First-principles data

Task: estimate the DD-PBE0 on HSE06 geometries result for a pair made of substitutional Na on the Zn site and substitutional Li on the Zn site in ZnO (charge -1, spin 1/2, about C1 symmetry, nucleus: O with 2 Zn at 1.99 to 2.01 Å, 1 Li at 2.04 Å and 1 Na at 2.28 Å, with the most spin).
Answer: ¹⁷O isotropic hyperfine coupling constant -46.6 MHz, ¹⁷O anisotropic HFCC A_aniso (A∥ = A_iso + 2A_aniso) -123 MHz, oxygen-17 quadrupole coupling constant (QCC) -14.0 MHz and Voronoi atomic spin population ρ 0.832 electrons

Q: What does r²SCAN on HSE06 geometries give for a pair made of substitutional Ta on the Zr site and substitutional Sr on the Zr site in monoclinic ZrO2 [P2_1/c] (charge -2, spin 1/2, about C1 symmetry, nucleus: O with 3 Zr at 2.07 to 2.36 Å and 1 Ta at 2.27 Å, 2.27 Å from the atom with the most spin) (remark: in a test radical the isotropic part was over 25% off the all-electron value)?
A: The ¹⁷O isotropic hyperfine coupling constant is -3.16 MHz and the ¹⁷O anisotropic HFCC A_aniso (A∥ = A_iso + 2A_aniso) is -3.15 MHz.

Q: What does DD-PBE0 on HSE06 geometries give for substitutional Ag on the Ge site in rutile GeO2 [P4_2/mnm] (charge -1, spin 1, about D2h symmetry, nucleus: O with 2 Ge at 1.82 Å and 1 Ag at 2.04 Å, 2.04 Å from the atom with the most spin, mean of 2 alike)?
A: The ¹⁷O isotropic hyperfine coupling constant is -57.9 MHz, the ¹⁷O anisotropic HFCC A_aniso (A∥ = A_iso + 2A_aniso) is -11.7 MHz, the oxygen-17 quadrupole coupling constant (QCC) is 8.21 MHz and the Voronoi atomic spin population ρ is 0.133 electrons.

Q: What does r²SCAN on HSE06 geometries give for substitutional Pd on the Al site in alpha-Al2O3 [R-3c] (charge 0, spin 1/2, about C1 symmetry, nucleus: O with 4 Al at 1.83 to 2.01 Å, 4.24 Å from the atom with the most spin) (remark: in a test radical the isotropic part was over 25% off the all-electron value)?
A: The ¹⁷O isotropic hyperfine coupling constant is -5.60 MHz and the ¹⁷O anisotropic HFCC A_aniso (A∥ = A_iso + 2A_aniso) is -1.44 MHz.

Q: What does DFT-HSE06 give for a pair made of a missing Y atom and substitutional Hf on the Y site in cubic Y2O3 (charge -1, spin 1/2, on the Y site with 6 O at a mean 2.28 Å and the Y site with 6 O at a mean 2.28 Å, about C1 symmetry, nucleus: O with 3 Y at 2.14 to 2.21 Å, 3.18 Å from the atom with the most spin) (remark: this charge is never the stable one)?
A: The ¹⁷O isotropic hyperfine coupling constant is -3.35 MHz, the ¹⁷O anisotropic HFCC A_aniso (A∥ = A_iso + 2A_aniso) is -4.02 MHz, the oxygen-17 quadrupole coupling constant (QCC) is -1.44 MHz, the EFG asymmetry parameter η is 0.05, the Voronoi atomic spin population ρ is 0.023 electrons and the PAW-sphere s spin population of the atom is 0.001 electrons.

Task: estimate the PBEsol on HSE06 geometries result for substitutional Os on the Hf site in monoclinic HfO2 (charge +2, spin 1, about C1 symmetry, nucleus: O with 1 Os at 2.02 Å and 3 Hf at 2.23 to 2.35 Å, 2.02 Å from the atom with the most spin).
Answer: ¹⁷O isotropic hyperfine coupling constant -2.57 MHz, ¹⁷O anisotropic HFCC A_aniso (A∥ = A_iso + 2A_aniso) -4.69 MHz, oxygen-17 quadrupole coupling constant (QCC) -5.01 MHz and Voronoi atomic spin population ρ 0.103 electrons

Task: estimate the PBEsol on HSE06 geometries result for substitutional Tc on the Mg site in MgO (charge 0, spin 1/2, about D4h symmetry, nucleus: O with 6 Mg at 2.09 to 2.10 Å, 4.7 Å from the atom with the most spin, mean of 8 alike).
Answer: ¹⁷O isotropic hyperfine coupling constant -0.77 MHz, ¹⁷O anisotropic HFCC A_aniso (A∥ = A_iso + 2A_aniso) -0.26 MHz, oxygen-17 quadrupole coupling constant (QCC) -0.04 MHz and Voronoi atomic spin population ρ 0.001 electrons

Q: What does PBEsol on HSE06 geometries give for Al on Si's site next to Si on Hf's site in HfSiO4 [I41/amd] (charge 0, spin 1/2, about C1 symmetry, nucleus: O with 1 Si at 1.64 Å and 1 Hf at 2.12 Å, 2.18 Å from the atom with the most spin) (remark: a lower, rearranged state exists)?
A: The ¹⁷O isotropic hyperfine coupling constant is -64.2 MHz, the ¹⁷O anisotropic HFCC A_aniso (A∥ = A_iso + 2A_aniso) is -65.5 MHz, the oxygen-17 quadrupole coupling constant (QCC) is 6.25 MHz and the Voronoi atomic spin population ρ is 0.413 electrons.

Q: What does r²SCAN on HSE06 geometries give for substitutional K on the Ga site in β-Ga2O3 [C2/m] (charge +2, spin 2, on the Ga site with 4 O at a mean 1.84 Å, about C1 symmetry, nucleus: O with 2 Ga at 1.97 to 1.99 Å and 1 K at 2.23 Å, with the most spin) (remark: a lower, rearranged state exists; the ground state is unsure; in a test radical the isotropic part was over 25% off the all-electron value)?
A: The ¹⁷O isotropic hyperfine coupling constant is -25.1 MHz and the ¹⁷O anisotropic HFCC A_aniso (A∥ = A_iso + 2A_aniso) is -31.3 MHz.

Q: What does DD-PBE0 on HSE06 geometries give for substitutional Sc on the La site in hexagonal La2O3 [P-3m1] (charge +1, spin 1/2, about Cs symmetry, nucleus: O with 5 La at 2.74 to 2.80 Å and 6 O at 3.00 to 3.13 Å, with the most spin)?
A: The ¹⁷O isotropic hyperfine coupling constant is -37.3 MHz, the ¹⁷O anisotropic HFCC A_aniso (A∥ = A_iso + 2A_aniso) is -122 MHz, the oxygen-17 quadrupole coupling constant (QCC) is -15.6 MHz and the Voronoi atomic spin population ρ is 0.854 electrons.

Q: What does r²SCAN on HSE06 geometries give for a pair made of a missing O atom and substitutional Mg on the Hf site in ordered Hf0.5Zr0.5O2 [Pc] (polar orthorhombic phase, Hf and Zr in alternate (001) planes, charge +1, spin 1/2, on the O site with 2 Hf and 1 Zr at a mean 2.11 Å, about C1 symmetry, nucleus: O with 2 Zr at 2.15 to 2.26 Å and 1 Mg at 2.21 Å, with the most spin) (remark: this charge is never the stable one; in a test radical the isotropic part was over 25% off the all-electron value)?
A: The ¹⁷O isotropic hyperfine coupling constant is -91.2 MHz and the ¹⁷O anisotropic HFCC A_aniso (A∥ = A_iso + 2A_aniso) is -114 MHz.

Task: estimate the PBEsol on HSE06 geometries result for a pair made of substitutional Zn on the Sn site and substitutional Ga on the Sn site in tetragonal rutile SnO2 (charge -2, spin 1/2, about Cs symmetry, nucleus: O with 1 Ga at 2.09 Å, 1 Sn at 2.14 Å and 1 Zn at 2.29 Å, with the most spin).
Answer: ¹⁷O isotropic hyperfine coupling constant -23.9 MHz, ¹⁷O anisotropic HFCC A_aniso (A∥ = A_iso + 2A_aniso) -92.9 MHz, oxygen-17 quadrupole coupling constant (QCC) -7.59 MHz and Voronoi atomic spin population ρ 0.651 electrons

Q: What does r²SCAN on HSE06 geometries give for substitutional Ni on the Ti site in rutile (TiO2) (charge -1, spin 1/2, about C2h symmetry, nucleus: O with 2 Ti at 1.87 Å and 1 Ni at 2.05 Å, 2.05 Å from the atom with the most spin, mean of 2 alike) (remark: in a test radical the isotropic part was over 25% off the all-electron value)?
A: The ¹⁷O isotropic hyperfine coupling constant is -61.0 MHz and the ¹⁷O anisotropic HFCC A_aniso (A∥ = A_iso + 2A_aniso) is -8.22 MHz.

Q: What does r²SCAN on HSE06 geometries give for a pair made of an interstitial Na atom and substitutional N on the O site in α-quartz SiO2 (charge +1, spin 1/2, about C1 symmetry, nucleus: O with 2 Si at 1.60 to 1.61 Å, 2.69 Å from the atom with the most spin) (remark: in a test radical the isotropic part was over 25% off the all-electron value)?
A: The ¹⁷O isotropic hyperfine coupling constant is -3.44 MHz and the ¹⁷O anisotropic HFCC A_aniso (A∥ = A_iso + 2A_aniso) is -4.72 MHz.

Task: estimate the PBEsol on HSE06 geometries result for a pair made of an O antisite on the N site and substitutional B on the Si site in sinoite (Si2N2O) (charge +1, spin 1/2, about C1 symmetry, nucleus: O with 2 Si at 1.65 Å, part of the defect, 2.98 Å from the atom with the most spin).
Answer: ¹⁷O isotropic hyperfine coupling constant 0.28 MHz, ¹⁷O anisotropic HFCC A_aniso (A∥ = A_iso + 2A_aniso) -0.34 MHz, oxygen-17 quadrupole coupling constant (QCC) -4.51 MHz and Voronoi atomic spin population ρ 0.001 electrons